When a Cr_La center in hexagonal La₂O₃ [No. 164] (charge 0, spin 3/2, about Cs symmetry, nucleus: Cr with 4 O at 1.86 to 1.94 Å, part of the defect and with the most spin) is calculated with DD-PBE0 on HSE06 geometries (remark: not checked against measurements), the quadrupole coupling eQVzz/h of ⁵³Cr is -22.9 MHz.